Simulation summary

When wurtzite AlN with Cr on 16.7% of the cation sites (stress-free, one quasi-random Al40Cr8N48 cell) is calculated with PBEsol (remark: not checked against measurements), the a lattice parameter is 3.137 angstrom and the unit-cell edge c is 4.969 angstrom.
We ran r2SCAN+rVV10//rev-vdW-DF2 on the reaction Al(CH3CH(CH2)CH3)(Me-amd)* → Al(CH3CH(CH2)CH3)* + Me-amd* on Al/Co-terminated CoAl(110) (Me-amd: N,N'-dimethylacetamidinate) (remark: this method puts whole depositions too far uphill; the slab's lower magnetic state isn't used) and found that its reaction energy relative to isolated adsorbed species, without coadsorbate interactions is -0.24 eV.
When the reaction SiHCH3* → CH3* + SiH* on Si/Ti-terminated C54-TiSi2(131) (axes a < b < c) is calculated with harmonic transition-state theory on optB88-vdW//rev-vdW-DF2 (remark: the same calculation in rev-vdW-DF2 missed its lab check on barriers), the 200 °C forward rate constant, log10(k/s⁻¹) is 5.1, the 300 °C forward rate constant, log10(k/s⁻¹) is 6.4, the 400 °C forward rate constant, log10(k/s⁻¹) is 7.4 and the common logarithm of the rate constant of the back reaction in s⁻¹ per site, at 300 °C and unit coverages is 8.5.
We ran r2SCAN+rVV10 on AlMe3 adsorbed on GaAs(100)-(2×2), ending in As-S pairs (coverage 0.78 per nm², reacted: split into AlC2H6 (on As and S) and CH3 (on As), 1 Al-C bond opened) (remark: not checked against measurements; counts from the monomer, though the vapour can be largely dimers; other products may be lower) and found that its energy of reactive adsorption from the gas phase, negative for exothermic adsorption is -1.63 eV.
We ran r2SCAN ΔSCF on HSE06 geometries on an Al atom (bonded to 5 O at 1.80 to 1.97 Å; 0.1 Å into the amorphous Al2O3 from the interface) in a stack of a-Al₂O₃ on a-InGa₃Zn₂O₈ (remark: atoms' shifts narrowly missed their lab check; one small model of the interface; the frozen core made Al's shifts 12% off in test molecules) and found that its aluminum 2p binding energy minus its average over the interior of the amorphous Al₂O₃ layer is 0.28 eV.
We ran harmonic transition-state theory on r2SCAN+rVV10//rev-vdW-DF2 on the reaction Ni(CH2CHCH2)2* → Ni(CH2CHCH2)(CH2CHCH)* + H* on Ni-terminated δ-Ni2Si(100) (axes b < a < c) (remark: the same calculation in rev-vdW-DF2 missed its lab check on barriers) and found that its 200 °C forward rate constant, log10(k/s⁻¹) is 7.9, its 300 °C forward rate constant, log10(k/s⁻¹) is 8.8, its 400 °C forward rate constant, log10(k/s⁻¹) is 9.5, its common logarithm of the rate constant of the back reaction in s⁻¹ per site, at 300 °C and unit coverages is 8.3 and its log10 of the reactive sticking coefficient at 300 °C is 0.0.
We ran r2SCAN+rVV10 on HfO₂ (polar orthorhombic Pca2₁) doped with Fe on 6.25% of the cation sublattice and charge-balanced by vacancies on 1.56% of O sites (stress-free, one quasi-random Hf30Fe2O63 cell, uniform polarization reversal with oxygen crossing the cation planes, through Pbcm) and found that its average anion displacement during polarization switching, measured against the cations is 0.706 angstrom and its mean effective charge of an anion over its switching displacement is -2.03 e.
We ran ωB97M-V/C-PCM//B3LYP-D4 on the aqueous cleavage of the Si-N bond of Si(NHSiH3)3-NH2 (a cluster model of silicon nitride) by HF2⁻ with NH4⁺ (3 further explicit waters, etchant at 1 mol/L, its parts already together, associative path) (remark: this method missed its lab check; the change with temperature is unreliable; ωB97M-V's Si-N barriers are far below those from measured etch rates) and found that its common logarithm of the transition-state theory (TST) rate per bond per second with 1 molar pre-associated etchant at 80 °C is 5.4.
We ran PBEsol on polar orthorhombic (Pca21) ZrO2 with Sc on 6.25% of the cation sites and compensating vacancies on 1.56% of the O sites ((111) film at +3% biaxial strain, one quasi-random Zr30Sc2O63 cell, uniform polarization reversal through the tetragonal structure) (remark: not checked against measurements; the polar phase is strongly distorted; probably an upper bound; the tetragonal structure is distorted) and found that its barrier height for polarization switching is 17.1 meV per formula unit.
We ran G0W0 from r2SCAN + r2SCAN relaxation energies on the point defect Ga_{Al} in alpha-Al₂O₃ (remark: the host's gap may be too narrow; not converged with the cell's size; not checked against measurements) and found that its (0/-2) transition level above the valence band is 8.52 eV.
When the elementary step SiCl₃F* → SiCl₂F* + Cl* at the Ni/Si-terminated (111) surface of NiSi is calculated with harmonic transition-state theory on RPBE//rev-vdW-DF2, the common logarithm of the rate constant of the back reaction in s⁻¹ per site, at 300 °C and unit coverages is -5.1 and the log10 of the reactive sticking coefficient at 300 °C is -12.7.
We ran HSE06 on the point defect Sb_{Ga} in InGaZnO₄ (No. 10) (with its cations ordered, in its lowest form at each charge) (remark: not checked against measurements) and found that its lowest diagonal component of the elastic dipole tensor in its principal axes, for charge state +2 and a Fermi level at the valence band edge (positive if it swells the crystal) is 6.6 eV, its middle eigenvalue of the elastic dipole tensor, charge state +2, EF at the valence band maximum (positive for lattice expansion) is 10.6 eV and its maximum principal elastic dipole, charge +2, EF − E_VBM = 0 (positive for expansion) is 17.8 eV.
When the reaction O-H* + Ru(dmpd)2 → O-Ru(dmpd)* + Hdmpd (Ru(dmpd)2 = bis(2,4-dimethylpentadienyl)ruthenium) at a full inhibitor layer of acetic acid (bound by AcOH + OH* → C2H3O2* + H2O; 3.4 per nm²) on amorphous SiO2 with 4.1 OH per nm² (1.45 nm² cell) is calculated with optB88-vdW//r2SCAN+rVV10 (remark: not checked against measurements; from a constrained structure, not a true saddle; one patch of a glass that a learned potential made; the slab has a lower form), the ETS relative to the separated reactants is 0.32 eV, the activation energy from the adsorbed state is 1.34 eV and the ΔE‡ shift of the TS level by the inhibitor (inhibited − uninhibited, best site on each) is 0.59 eV.
When the (111) surface of RhAl (Pm-3m) (15.5 Å slab, relaxed in the 1×1 cell, cut between atomic planes 0.86 Å apart, with Al outermost on one side and Rh on the other, on the side cut with Al outermost, for the outermost Al atom) is calculated with r2SCAN, the outward relaxation relative to the bulk-terminated position is -0.10 angstrom, the displacement parallel to the surface from the ideal bulk site is 0.00 angstrom, the QTAIM atomic charge is 1.43 e and the d_min(Al-Rh) is 2.551 angstrom.
When the gas-phase ion-pair formation e⁻ + EtC≡CEt → CH3CH2CCCH2CH2⁺ (rearranged) + H⁻ + e⁻ (parent molecule: 3-hexyne) is calculated with B2GP-PLYP-D3(BJ)//ωB97X-D3(BJ) (remark: not checked against measurements), the thermodynamic energy threshold E_thr at 0 K is 10.22 eV.
We ran DD-PBE0 + transition-state theory with r2SCAN prefactors on H at an interstitial site in amorphous In-Ga-Sn oxide (In:Ga:Sn = 4:1:1 at. ratio) (155-atom sample no. 1) (remark: a learned potential made the glass; the activation energy is too high, to judge by measurements) and found that its Ea of defect diffusion in charge state +1, 100–400 °C is 1.31 eV and its log10 of the pre-exponential factor of the diffusion coefficient in cm²/s, q = +1, from 100 to 400 °C is -1.9.
We ran rev-vdW-DF2//r2SCAN+rVV10 on the reaction O-H* + RuCp2 → O-Ru(C5H5)* + CpH (RuCp2 = bis(cyclopentadienyl)ruthenium) on amorphous HfO₂ surface with an OH density of 6.7 nm⁻² (1.19 nm² cell) (remark: r2SCAN+rVV10 missed its lab check on barriers; one patch of a glass that a learned potential made) and found that its activation energy from the adsorbed state is 2.01 eV and its ETS relative to the separated reactants is 1.12 eV.
When gaseous VCl3(NMe2) (name: trichloro(dimethylamido)vanadium) is calculated with ωB97M-V//ωB97X-D3(BJ) (remark: not checked against measurements; the double hybrid and the other functionals disagree), the adiabatic ionisation energy is 8.59 eV.
We ran ωB97M-V/C-PCM//B3LYP-D4 on the aqueous oxidation of the Si-Si bond of Si(OH)-Si at a corner of a ten-atom cage cut from silicon and capped with H, as on a (111) face (a cluster model of silicon) by HO2⁻ (3 further explicit waters, etchant at 1 mol/L, multistep oxidation) (remark: this method missed its lab check) and found that its activation free energy at 25 °C (largest rise from the reactants or any earlier minimum) is 40.1 kJ/mol and its log10 of the per-bond transition state theory rate in s⁻¹ at 25 °C in 1 M etchant is 5.8.
We ran PBE0-D3(BJ)/SMD//B3LYP-D4 on the aqueous cleavage of the Si-H bond of Si(OH)F2-H by F⁻ (3 further explicit waters, etchant at 1 mol/L, associative path) (remark: this method missed its lab check; no saddle was found, so a constrained structure stands in for it) and found that its ΔG of TS1 for Si-F bond formation at 25 °C with respect to the separate reactants is 19.1 kJ/mol.
We ran ωB97X-D3(BJ) on the gas-phase reaction C6H5NH2 + Si(OH)(OSiH3)3 → H2O + Si(OSiH3)3(NHC6H5) (second reactant: a molecular model of a lone silanol; surface modeled: silica) and found that its length of the new hydrogen–oxygen bond in the first reaction product is 0.96 angstrom, its Mayer bond order of the new H-O bond in the first product is 1.00, its d(Si–N) of the new bond in the second product is 1.71 angstrom, its Mayer bond order between the newly bonded Si and N atoms in the second product is 1.18 and its q(Si) (Hirshfeld, reaction site, second product) is 0.59 e.
We ran scalar-relativistic MP2 on a two-atom system of uncharged In and Hg in free space (lowest electronic state found, classical scattering by the repulsive part of the potential, by centre-of-mass energy) (remark: not checked against measurements) and found that its momentum-transfer cross section at 100 eV is 5.85 Å² and its momentum-transfer cross section at 300 eV is 3.86 Å².
We ran detailed balance with unit sticking on r2SCAN+rVV10//rev-vdW-DF2 on the CH₂NH adsorbate on a Sc/Si-terminated ScSi(010) slab (bulk axes c < a < b) (remark: the same calculation in rev-vdW-DF2 missed its lab check on binding energies) and found that its log10 of the desorption rate constant in s⁻¹ at 200 °C is -3.1, its log10 of the desorption rate constant in s⁻¹ at 300 °C is 0.3 and its log10 of the desorption rate constant in s⁻¹ at 400 °C is 2.7.
We ran HISS on Sn on In's site with added H near the interface of amorphous Al2O3 on bixbyite In2O3(001) (3.7 Å into the bixbyite In2O3 from interface 1) (remark: one site in one model; not checked against measurements) and found that its Eb(H) (isolated-atom reference, EF = EV of bixbyite In₂O₃, positive if bound) is 5.12 eV, its H binding energy Eb (free-atom reference, positive if bound, EF at bixbyite In₂O₃ midgap) is 3.35 eV and its binding energy relative to an isolated H atom with the Fermi level at the conduction band minimum of bixbyite In₂O₃ (positive = bound) is 1.57 eV.